First-principles data

Compound  Symmetry  Method  Theoretical band gap [eV]
Sr3YRhO6  R-3c  GW (G₀W₀@r2SCAN)  4.26